First-principles data

With derived from the study of a defect (r2SCAN, against HSE06's band edges), and from the study of self-trapping (r2SCAN, with the carrier's self-interaction removed), we obtain for Sc2Mo3O12 (R-3c, rhombohedral) a reaction energy for replacement of a hole by a proton of -1.69 eV.